First-principles data

1. gaseous InCl2(NMe2)⁺, doublet, cation of: dichloro(dimethylamido)indium: ωB97X-D3(BJ) In-Cl distance (center to ligand) 2.245 Å, In-N distance 2.178 Å, Cl-In-Cl angle 144 degrees, Cl-In-N angle 108 degrees
2. CHCHCHCHCHC* → CHCHCCHCHC* + H* on Ni(111): rev-vdW-DF2 (remark: this method missed its lab check) activation barrier from the adsorbed reactant 0.64 eV